First-principles data

Pr8YGa (space group P4/mmm, no. 123) was studied in PBEsol, where its E_form equals -0.10 eV/atom.